{"compound": "Si(100)-(2×1):Cl with one Cl per dimer atom", "system": "etch step (*Si)2(*SiCl)Si• + XeF2(g) → (*Si)2(*SiCl)SiF + XeF(g) (the dangling bond taking F from XeF2), 1.18 nm² surface cell", "method": "HSE06-D3(BJ)//r2SCAN+rVV10", "remark": "this method missed its lab check on barriers; no saddle was found; semilocal DFT tends to lower or remove radicals' barriers", "overall reaction barrier, taken as the greatest climb from any state to a later one on the energy profile including desorption [eV]": 0.21}
{"compound": "hydroxylated α-quartz SiO2(0001) (9.7 geminal silanols/nm²)", "system": "etch step (*O)SiF3 + COF2(g) → *OCOF + SiF4(g) (COF2 breaking the last Si-O back bond; once the site has reacted with 1 HF), 1.44 nm² surface cell", "method": "RPBE//r2SCAN+rVV10", "remark": "r2SCAN+rVV10 missed its lab check on barriers; includes a rearrangement after desorption", "overall reaction barrier, taken as the greatest climb from any state to a later one on the energy profile including desorption [eV]": 4.03}